At the r²SCAN level, FeCu₂GeSe₄ in I-42m (element: Fe) shows a range of the isomer shifts of ⁵⁷Fe's sites of 0.00 mm/s and a quadrupole splitting of ⁵⁷Fe of 1.87 mm/s. At the r2SCAN+rVV10 level, Al₈In₃FeSb₁₂ in P1 (element: Fe) shows a range of the isomer shifts of ⁵⁷Fe's sites of 0.00 mm/s and a quadrupole splitting of ⁵⁷Fe of 0.09 mm/s. According to r²SCAN, Fe₂ThSiC in Cmcm (element: Fe) has a range of the isomer shifts of ⁵⁷Fe's sites of 0.00 mm/s and a quadrupole splitting of ⁵⁷Fe of 0.34 mm/s. At the r²SCAN level, Fe₅Si in P-3m1 (element: Fe) shows a range of the isomer shifts of ⁵⁷Fe's sites of 0.09 mm/s and a quadrupole splitting of ⁵⁷Fe of 0.82 mm/s.